Computed values

Task: estimate the r2SCAN+rVV10 result for BaLa3Te4 (Cmmm).
Answer: occupied Te 5s band center relative to the Fermi level -12.09 eV, number of electrons in occupied 5p states per Te atom 4.6 and occupied Te 5p band center relative to the Fermi level -3.84 eV